Computed values

- gaseous PCl2(hmds), name: (bis(trimethylsilyl)amino)dichlorophosphine: ωB97X-D3(BJ) Hirshfeld charge on P 0.25 e, Hirshfeld charge q(Cl) per atom -0.12 e, Hirshfeld charge of the N(SiMe₃)₂ ligand -0.04 e